Calculated properties

At the DFT-PBEsol level, intermetallic Mn₄Ga₄Al₃In [Imm2] shows an energy of mixing from MnGaAl and MnGaIn in the Amm2 structure of 13.41 meV/atom, a Poisson's ratio (Hill average) of 0.230, a longitudinal speed of sound in a polycrystal of 5.806 km/s, a transverse speed of sound in a polycrystal of 3.438 km/s and an elastic Debye temperature of 450.1 K.